Computed values

Mg₃Te₄O₁₁ (No. 2) by r2SCAN shifted to the HSE06 gap => principal refractive index at 589 nm (39° from a) 1.96, n at 589 nm along the indicatrix axis 48° from the crystallographic c axis 2.09, index of refraction at 28° to the b-axis for a wavelength of 589 nm 2.10
jadeite (AlNaSi₂O₆) by r2SCAN shifted to the HSE06 gap => n at 589 nm along the indicatrix axis 31° from the crystallographic c axis 1.63, refractive index along the b axis at 589 nm 1.63, principal refractive index at 589 nm (48° from a) 1.64; vs experiment: refractive index = 1.66 (jadeite, at 589 nm, mean value)